compound & symmetry & system & method & E_form [eV] \\
\hline
monoclinic BiSbO₄ & C2/c & neutral antisite Sb on the Bi sublattice, 36-atom simulation cell, with respect to the elemental phases & PBE & -0.04 \\
trigonal HfNbN₂ & P3m1 & neutral O interstitial, 36-atom simulation cell, with respect to the elemental phases & PBEsol & -0.05 \\